First-principles data

crystal; space group; system; theory; result
Cu; Fm-3m; solute W on the (111) surface, unreconstructed, with the B step (close-packed, with a triangular microfacet), on the vicinal (332) surface with terraces 11.7 Å wide, one W per 7.6 Å of step, with W attached to the step as an adatom; DFT (PBEsol); "height above the unrelaxed step edge -0.22 Å; offset from the unrelaxed step edge towards the lower terrace 2.06 Å; shortest W-Cu distance 2.40 Å"
Ru; P63/mmc; solute Cu on the (0001) surface, unreconstructed, with the B step (close-packed, with a triangular microfacet), on the vicinal (01-19) surface with terraces 10.5 Å wide on average, between A and B steps in turn, one Cu per 8.1 Å of step, with Cu in place of a step-edge Ru atom; DFT (PBEsol); "height above the unrelaxed step edge -0.07 Å; offset from the unrelaxed step edge towards the lower terrace -0.08 Å; shortest Cu-Ru distance 2.55 Å"
Mo; #229; tungsten as a solute on the (110) face, unreconstructed, with the step along [1-11], on the vicinal (5 4 -1) surface with terraces 11.5 Å wide, one W per 8.1 Å of step, with W in place of a step-edge Mo atom; DFT (PBEsol); "height above the unrelaxed step edge -0.17 Å; offset from the unrelaxed step edge towards the lower terrace -0.11 Å; shortest W-Mo distance 2.50 Å"